DFT results

ordered Sn0.375Si0.125Ge0.5 (Cm, no. 8), under 0.5 GPa pressure by r²SCAN → near-Fermi-level density of states (DOS, window half-width ≈ 0.2 eV) 0.066 states/eV per atom
Fe2Ir2CaSrSi4 (C222, no. 21), using the SrCaIr2Fe2Ge4 cell parameters by PBEsol → near-Fermi-level density of states (DOS, window half-width ≈ 0.2 eV) 0.647 states/eV per atom